Simulation summary

FeGa$_{4}$Al (I4/mcm, tetragonal) was studied in DFT (r2SCAN), where its mean spins with what they induce (Fe) equals 1.67 μB.
Within hybrid DFT (HSE06), Na$_{3}$CuCl$_{6}$ (R-3m, rhombohedral) is found to have a sizes of the largest moments within atomic spheres (Cu) of 0.82 μB and a sizes of the largest moments within atomic spheres (Cl) of 0.15 μB.